Calculations on TiSnSi2O8 (Pmmm) with DFT-PBE yield a lowest optical phonon at the zone centre (negative if imaginary) of -140.2 cm⁻¹.